Calculated properties

Calculations on CuBiC₂O₆ (space group R3̄) with SevenNet-0 (machine-learned potential) yield a lowest optical phonon at the zone centre (negative if imaginary) of 69.79 cm⁻¹.

Calculations on Ba2Ag2CSe (space group P-6m2) (at 1.5 GPa) with RPBE (remark: doubtful) yield a density of states within about 0.2 eV of the Fermi level of 0.079 states/eV per atom.

Calculations on TiTaHfCo9 (space group P4mm) with SevenNet-0 (machine-learned potential) (remark: without LO-TO splitting) yield a highest zone-center phonon of 243 cm⁻¹.

With DFT (PBE), we obtain for MnNbAs₂ (space group P3̄m1) (under biaxial strain of +2% in the (0001) plane, other dimensions fixed) (remark: doubtful: it relaxed to a cell whose proportions differ from the given one's by over 8%) a magnetic moment of 0.90 μB per atom.

With DFT (PBEsol), we obtain for ordered Al₀.₅Ga₀.₅N (space group Cm) a mean distance from the Al site to its 4 nearest neighbours of 1.899 Å.

With DFT (r2SCAN), we obtain for ferruccite (NaBF₄) an electron effective mass of 0.63 electron masses.

Calculations on W3Mo2C5 (space group Cm) (+1.5% biaxial strain in the (100) plane) with DFT (PBEsol) yield a volume of 10.5 Å³ per atom.

Calculations on Ca₂Y₂CAs₂ (space group P6̄m2) with DFT (r2SCAN) (remark: doubtful: so small a gap may close between the k-points) yield a calculated band gap of 0.03 eV.

Calculations on RbYAl₈ (space group C2/m) (+1% isotropic strain within the (010) plane) with DFT-LDA yield an energy relative to the unstrained cell of 1.555 meV/atom and a mean in-plane stress, positive in tension of 1.162 GPa.

Calculations on Nb3Al3C5 (space group P63/mmc) (on the lattice of Hf3Al3C5) with DFT (r2SCAN) yield a density of states within about 0.4 eV of the Fermi level of 0.317 states/eV per atom.

Calculations on BaLi2S2 (space group P-3m1) with PBE+D3(BJ) (remark: doubtful) yield an electron effective mass of 0.69 electron masses.

With HSE06@PBE, we obtain for PdZnP₄ (space group Pc) (-3% [001] uniaxial strain) a calculated band gap of 0.85 eV.